First-principles data

The neutral barium vacancy (V_Ba) (14-fold site) in Ba2ZrTiN4 (P4mm, tetragonal) (32-atom cell) was studied in GGA-PBEsol (remark: doubtful), where its net spin magnetization integrated over the cell equals 0.194 μB and its largest atomic spin magnetic moment equals 0.026 μB. The neutral phosphorus vacancy (V_P) (site 3 of 6) in Al7P6As (R3m, rhombohedral) (56-atom cell) was studied in r²SCAN (remark: doubtful: the moment doesn't fit the electron count, so bands are partly filled on this k-mesh), where its net spin magnetization integrated over the cell equals 0.778 μB and its largest atomic spin magnetic moment equals 0.074 μB. Scandium at the titanium position (Sc_Ti) in Gd2Ti2O7 pyrochlore (1 in 8) was studied in GGA-PBEsol, where its net spin magnetization integrated over the cell equals 55 μB and its largest atomic spin magnetic moment equals 6.824 μB. Within GGA-PBEsol, gallium at the zinc position (Ga_Zn) in Sr3ZnPtO6 (R-3c, rhombohedral) (1 in 4) is found to have a net spin magnetization integrated over the cell of 1 μB and a largest atomic spin magnetic moment of 0.245 μB. Within r²SCAN, As substituting for S (next to 4 Bi) in SrBi2S4 (Cmcm) (1 in 16) is found to have a net spin magnetization integrated over the cell of 1 μB. Within rVV10, the neutral sulfur vacancy (V_S) (site 2 of 5) in Hf4TiS10 (P-3m1, trigonal) (45-atom cell) is found to have a net spin magnetization integrated over the cell of 1.941 μB and a largest atomic spin magnetic moment of 0.497 μB. The neutral magnesium vacancy (V_Mg) in CsRbMgSn (Amm2, orthorhombic) (32-atom cell) was studied in r2SCAN+D3(BJ), where its net spin magnetization integrated over the cell equals 2 μB and its largest atomic spin magnetic moment equals 0.311 μB. As substituting for Mg in MgO2 (Pa-3) (1 in 16) was studied in rev-vdW-DF2, where its net spin magnetization integrated over the cell equals 0.997 μB. The neutral arsenic vacancy (V_As) in BaGeAs2O8 (C2/m, monoclinic) (36-atom cell) was studied in r2SCAN+rVV10, where its net spin magnetization integrated over the cell equals 1 μB and its largest atomic spin magnetic moment equals 0.665 μB. Within optB88-vdW, Pb substituting for Ta in Ba2LaTaO6 (C2/m) (1 in 4) is found to have a net spin magnetization integrated over the cell of 1 μB and a largest atomic spin magnetic moment of 0.121 μB. Within HLE17, gold at the zinc position (Au_Zn) in Cd3ZnO4 (Pmn21, orthorhombic) (1 in 4) is found to have a net spin magnetization integrated over the cell of 0.997 μB and a largest atomic spin magnetic moment of 0.305 μB. Bromine at the oxygen position (Br_O) in Cs4RuO4 (I4/m, tetragonal) (1 in 16) was studied in r2SCAN+D3(BJ)-ATM (remark: not the ground state; doubtful: the moment doesn't fit the electron count, so bands are partly filled on this k-mesh), where its net spin magnetization integrated over the cell equals 7.788 μB and its largest atomic spin magnetic moment equals 1.253 μB. Within GGA-PBEsol, a neutral lithium-on-manganese antisite defect (Li_Mn) in LiMnSb (P4/nmm, tetragonal) (24-atom cell) (remark: doubtful: the moment doesn't fit the electron count, so bands are partly filled on this k-mesh) is found to have a net spin magnetization integrated over the cell of 4.444 μB and a largest atomic spin magnetic moment of 3.839 μB. Within r²SCAN, the neutral aluminum vacancy (V_Al) in Y2ScAlN4 (I-4, tetragonal) (40-atom cell) is found to have a net spin magnetization integrated over the cell of 3 μB and a largest atomic spin magnetic moment of 0.515 μB. Bismuth at the selenium position (Bi_Se) in a sheet of Si2Se (1 in 16) was studied in r2SCAN+rVV10, where its net spin magnetization integrated over the cell equals 1 μB and its largest atomic spin magnetic moment equals 0.315 μB. Molybdenum at the silver position (Mo_Ag) (3-fold site) in Ag4TeO4S (P213, cubic) (1 in 16) was studied in r²SCAN (remark: doubtful: the moment doesn't fit the electron count, so bands are partly filled on this k-mesh), where its net spin magnetization integrated over the cell equals 4.75 μB and its largest atomic spin magnetic moment equals 2.850 μB. Within GGA-PBEsol, selenium at the chlorine position (Se_Cl) in CsClF6 (R-3m, rhombohedral) (1 in 4) is found to have a net spin magnetization integrated over the cell of 1 μB and a largest atomic spin magnetic moment of 0.160 μB. Within r2SCAN+rVV10, rhenium at the tantalum position (Re_Ta) (site 1 of 2) in triclinic BiTaO4 (1 in 4) is found to have a net spin magnetization integrated over the cell of 2 μB and a largest atomic spin magnetic moment of 0.987 μB. Zirconium at the niobium position (Zr_Nb) in NbGaF6 (R-3, rhombohedral) (1 in 4) was studied in HSE06 (remark: doubtful), where its net spin magnetization integrated over the cell equals 1 μB. Within BEEF-vdW, tellurium at the gallium position (Te_Ga) in zincblende GaN (1 in 16) (remark: doubtful: the moment doesn't fit the electron count, so bands are partly filled on this k-mesh) is found to have a net spin magnetization integrated over the cell of 0.630 μB and a largest atomic spin magnetic moment of 0.119 μB. Within GGA-PBEsol, the neutral iodine vacancy (V_I) (14-fold site) in InPb2I5 (Fmmm, orthorhombic) (32-atom cell) (remark: doubtful) is found to have a net spin magnetization integrated over the cell of 0.259 μB and a largest atomic spin magnetic moment of 0.034 μB. Within r²SCAN, a neutral Y vacancy (next to 6 Sb) in Y4Sb3Bi (Pm-3m) (32-atom cell) (remark: doubtful) is found to have a net spin magnetization integrated over the cell of 0.357 μB and a largest atomic spin magnetic moment of 0.027 μB. Bi substituting for Ge in alpha-quartz GeO2 (P3121) (1 in 9) was studied in optB88-vdW, where its net spin magnetization integrated over the cell equals 1 μB and its largest atomic spin magnetic moment equals 0.209 μB. Within r2SCAN+rVV10, bismuth at the selenium position (Bi_Se) (next to 3 Mo) in NbMoS3Se (Cm, monoclinic) (1 in 6) (remark: doubtful) is found to have a net spin magnetization integrated over the cell of 2.384 μB.